Calculated properties

triclinic Sr₃Ga₃N₅ [P1̄, triclinic], at T = 600 K by r2SCAN meta-GGA => third- to second-order force ratio F3/F2 in percent at classical thermal displacements 23, percentage contribution of four-phonon processes to the scattering of heat-carrying phonons 13, percent of lattice heat conduction due to interband phonon tunneling 25
tetragonal La₈O₈Te₃Se [P4/mmm, tetragonal], at T = 600 K by r2SCAN meta-GGA => third- to second-order force ratio F3/F2 in percent at classical thermal displacements 20, percentage contribution of four-phonon processes to the scattering of heat-carrying phonons 18
triclinic SrCuCr₂O₈ [P1̄, triclinic], at T = 300 K by r2SCAN meta-GGA => third- to second-order force ratio F3/F2 in percent at classical thermal displacements 14, percentage contribution of four-phonon processes to the scattering of heat-carrying phonons 19, percent of lattice heat conduction due to interband phonon tunneling 28
tetragonal PtCrSbO₆ [P4₂nm, tetragonal], at T = 600 K by r2SCAN+U => third- to second-order force ratio F3/F2 in percent at classical thermal displacements 18, percentage contribution of four-phonon processes to the scattering of heat-carrying phonons 13, percent of lattice heat conduction due to interband phonon tunneling 3
wurtz-stannite Cu₂MgSiS₄, at T = 600 K by r2SCAN meta-GGA => third- to second-order force ratio F3/F2 in percent at classical thermal displacements 29, percentage contribution of four-phonon processes to the scattering of heat-carrying phonons 21, percent of lattice heat conduction due to interband phonon tunneling 12
C40 TiSi₂ [P6₂22, hexagonal], at T = 600 K by r2SCAN meta-GGA => third- to second-order force ratio F3/F2 in percent at classical thermal displacements 22, percentage contribution of four-phonon processes to the scattering of heat-carrying phonons 20, percent of lattice heat conduction due to interband phonon tunneling 5
monoclinic SrMgGe₂O₆ [C2/c, monoclinic], at T = 600 K by r2SCAN meta-GGA => third- to second-order force ratio F3/F2 in percent at classical thermal displacements 22, percentage contribution of four-phonon processes to the scattering of heat-carrying phonons 8, percent of lattice heat conduction due to interband phonon tunneling 22
L12 ScAl₃, at T = 600 K by r2SCAN meta-GGA => third- to second-order force ratio F3/F2 in percent at classical thermal displacements 19, percentage contribution of four-phonon processes to the scattering of heat-carrying phonons 32, percent of lattice heat conduction due to interband phonon tunneling 2